Calculated properties

Within r2SCAN-D4//ωB97X-D3(BJ), the gas-phase reaction MoOF4 + Si(NH2)(OSiH3)3 → MoO(NHSi(OSiH3)3)F3 + HF (second reactant: a molecular model of an amino group on oxide; surface modeled: silicon oxynitride) (remark: not checked against measurements; the new group bends back onto the metal, which a surface may not allow) is found to have a ΔH_r(T = 298 K) of 24.0 kJ mol⁻¹.
the gas-phase fragmentation [Ni(CO)3(OH2)]⁺ → [Ni(CO)3]⁺ + H2O was studied in ωB97M-V//ωB97X-D3(BJ) (remark: not checked against measurements; far from the other functionals; the double hybrid and the other functionals disagree), where its reaction energy for dissociation at 0 K equals 0.98 eV.